Computed values

formula	symmetry	system	functional	remark	result	experimental value
high-temperature hexagonal cesium copper trichloride	-	at 1 GPa	GGA-PBE	-	density of states N(E) averaged over approximately E$_{F}$ ± 0.2 eV 0.765 states/eV per atom; spin polarization around the Fermi energy -97.04 %; maximum local spin moment 0.528 Bohr magnetons	CsCuCl3 (phase not stated) at ambient pressure: ordered moment = 0.58 μB (for Cu, 4.2 K, neutron diffraction)
orthorhombic ZrHf$_{3}$N$_{4}$	Cmmm	at 1.5 GPa	GGA-PBE	-	maximum first-shell bond length around nitrogen 2.304 Å; volumetric change -0.560 %	-
NaCl-type SmO	-	at 12 GPa	GGA-PBEsol	-	density of states N(E) averaged over approximately E$_{F}$ ± 0.2 eV 3.469 states/eV per atom; Fermi velocity averaged over the Fermi surface 0.678 10⁵ m/s; spin polarization around the Fermi energy 95.19 %; maximum local spin moment 5.570 Bohr magnetons	-
tetragonal cupric oxide	P4/nmm	-	rev-vdW-DF2	-	density of states N(E) averaged over approximately E$_{F}$ ± 0.4 eV 0.483 states/eV per atom; highest Gamma-point phonon wavenumber of the calculated cell 579.8 cm⁻¹	-
germanium-IV	-	-	GFN1-xTB (tight binding)	-	density of states N(E) averaged over approximately E$_{F}$ ± 0.2 eV 0.168 states/eV per atom; G$_{VRH}$ 34.00 GPa; aggregate Young's modulus Y (VRH) 86.46 GPa; ΔE vs. the cubic diamond phase 135.9 meV/atom	Ge (Fd-3m): shear modulus = 53.82 GPa (298 K, quasi-isotropic), Young's modulus = 132 GPa
monoclinic SiCO$_{4}$	P2$_{1}$	+2.4% biaxial strain in the (001) plane	HSE06@PBE	-	calculated direct gap E$_{g}$,dir 8.289 eV	-
orthorhombic GaIn$_{2}$Sb$_{3}$	Imm2	-	GGA-PBEsol	-	density 5.655 g/cm3; average nearest-neighbor distance 2.709 Å; a-axis lattice constant 4.513 Å; lattice parameter b 13.54 Å; c-axis lattice parameter 6.387 Å; mean distance d$_{avg}$ of the 4 nearest atoms from the Sb site 2.766 Å	-
tetragonal Zn$_{5}$Ag$_{2}$Mn$_{3}$	P4/mmm	-	GGA-PBEsol	-	a-axis lattice constant 2.763 Å; c-axis lattice parameter 17.96 Å; density 8.566 g/cm3; average nearest-neighbor distance 2.632 Å	-
trigonal magnesium phosphide	P-3m1	-	PET-OMat-S (machine-learned potential)	-	formation energy from the elements -0.65 eV/atom	Mg3P2 (Ia-3): formation enthalpy = -464.6 kJ/mol (298 K, relative to white phosphorus)
trigonal AsGa$_{3}$N$_{4}$	P3m1	-	GGA-PBE	-	formation energy from the elements 0.03 eV/atom	-
hexagonal tin monophosphide	P-6m2	-	PBE+D3	doubtful: it includes the strain energy of another functional's geometry	formation energy from the elements 0.12 eV/atom	-
AlB2-type scandium diboride	P6/mmm	-	CHGNet 0.3.0 (machine-learned potential)	without LO-TO splitting	highest-frequency Γ mode without LO–TO splitting 569 cm⁻¹	-
cubic calcium iron hydride	Fm-3m	-	GGA-PBE	-	formation energy from the elements -0.53 eV/atom	-
monoclinic Sn$_{2}$S$_{3}$Se	P2$_{1}$/m	-	PET-OMAD-S+D3(BJ) (machine-learned potential)	-	formation energy from the elements -0.53 eV/atom	-
LiAg3Al4O8	C2	-	r2SCAN meta-GGA	-	m$_{h}$* (harmonic average over directions) 4.308 m_0	-
orthorhombic Ta$_{5}$Zr$_{2}$TiSi$_{4}$	Cmm2	-2% uniaxial strain along [010]	DFT-LDA	-	density of states N(E) averaged over approximately E$_{F}$ ± 0.4 eV 0.574 states/eV per atom; energy difference ΔE with respect to the unstrained lattice 6.008 meV/atom; axial stress under uniaxial loading (tensile positive) -6.373 GPa	-
tetragonal ThSbS	P4/nmm	-	AM05	-	formation energy from the elements -1.35 eV/atom	-
K2MgO2	Immm	on the lattice of K2PdO2	GGA-PBEsol	-	lowest optical phonon frequency at Γ (imaginary shown as negative) 78.29 cm⁻¹	-
MgP$_{2}$SnS$_{6}$	-	ultrathin sheet	DFT-LDA	-	electron affinity (EA) 4.16 eV	-
orthorhombic Sn$_{3}$MgSe$_{4}$	Pmmm	at 4.5 GPa	DFT-LDA	-	V/N 23.0 A^3/atom	-
tetragonal lanthanum oxyfluoride	-	-	GGA-PBE	doubtful	m$_{h}$* (harmonic average over directions) 2.417 m_0	-
PtNiSi2	Pmc21	-0.75% biaxial strain in the (001) plane	r2SCAN meta-GGA	-	V/N 13.3 A^3/atom	-
orthorhombic dicobalt silicide	Pnma	spins alternating (010) planes	DFT-LDA	-	density of states N(E) averaged over approximately E$_{F}$ ± 0.4 eV 1.063 states/eV per atom; maximum local spin moment 0.000 Bohr magnetons	-
beta-Pd$_{3}$Mg	-	-	MACE-MPA-0 (machine-learned potential)	-	longitudinal sound velocity v$_{l}$ (polycrystalline) 4.131 km/s; transverse elastic wave velocity in the polycrystal 1.967 km/s; Debye temperature (elastic) 262.1 K	-
orthorhombic Cu$_{3}$Ni	Cmmm	-	GGA-PBE	-	V/N 11.7 A^3/atom	-
Bi2Sc2Se3Te3	Cm	-	PET-OMat-S+D3(BJ) (machine-learned potential)	without LO-TO splitting	highest-frequency Γ mode without LO–TO splitting 252 cm⁻¹	-
tetragonal AlSc$_{2}$YN$_{4}$	I-4m2	-	GGA-PBEsol	-	a-axis lattice constant 4.544 Å; c-axis lattice parameter 8.903 Å; density 4.731 g/cm3; average nearest-neighbor distance 2.175 Å	-
orthorhombic GeSi$_{2}$O$_{6}$	C222	+0.8% biaxial strain in the (010) plane	GGA-PBEsol	-	effective mass of electrons 0.54 m_0	-
3C-silicon carbide	F-43m	+0.75% biaxial strain in the (110) plane	GFN1-xTB (tight binding)	-	energy difference ΔE with respect to the unstrained lattice 1.813 meV/atom; mean in-plane stress σ$_{∥}$ (positive = tensile) 3.410 GPa	-
trigonal Zn$_{2}$HgMgS$_{4}$	P3m1	P3m1 order with 10% unlike pairs	WC	doubtful: it includes the strain energy of another functional's geometry	formation energy from the elements -0.79 eV/atom	-
α-Ti	P63/mmc	-	GGA-PBEsol	-	density 4.754 g/cm3; average nearest-neighbor distance 2.839 Å; a-axis lattice constant 2.902 Å; c-axis lattice parameter 4.585 Å; mean distance d$_{avg}$ of the 12 nearest atoms from the Ti site 2.871 Å	density = 4540 kg/m³ (at STP), a = 2.95, c = 4.688 Å (A3 (hcp))
zinc-blende cadmium telluride	-	+1.2% uniaxial strain along [110]	r2SCAN meta-GGA	-	m$_{h}$* (harmonic average over directions) 0.212 m_0; energy difference ΔE with respect to the unstrained lattice 0.542 meV/atom; axial stress under uniaxial loading (tensile positive) 0.471 GPa	unstrained CdTe (zincblende, F-43m): hole mass = 0.66 m_e (77 K)